Task: estimate the r²SCAN+rVV10 result for a Si atom (in a molecule with no bond to the surface; bonded to C and 3 Cl) of intact adsorbed Si(nPr)Cl3 on bare Cu(111) surface (coverage 1.14 × 10¹⁴ cm⁻²) (remark: at best metastable, as a reacted form is lower).
Answer: d_Si-C 1.84 angstrom, length of the shortest silicon–chlorine bond 2.04 angstrom, Si-Cl bond length (max) 2.06 angstrom and height above the topmost non-hydrogen atom of the adsorbate-free surface 3.8 angstrom